DFT results

MnTe5 [Cmmm, #65]
functional: PBEsol
remark: not the ground state
cell parameter a: 4.008 angstrom
unit-cell parameter b: 14.25 angstrom
lattice parameter c: 6.074 angstrom
volumetric mass density: 6.636 g/cm^3
⟨dNN⟩: 2.881 angstrom

Al2TeS4 [C2/m]
functional: rev-vdW-DF2
cell volume per atom: 23.1 Å^3/atom

Al2TaC2 [Immm, #71], external pressure of 1.5 GPa
functional: r2SCAN
cell volume per atom: 11.8 Å^3/atom

RhSn [P213], at 1.5 GPa
functional: r2SCAN
cell parameter a: 5.144 angstrom
volumetric mass density: 10.81 g/cm^3
⟨dNN⟩: 2.694 angstrom
distance from tin to the closest atom in its first coordination shell: 2.694 angstrom
maximum first-shell bond length around tin: 3.191 angstrom
relative volume variation: -0.897 %
experiment: RhSn (FeSi type, P213) at ambient pressure: a = 5.13 Å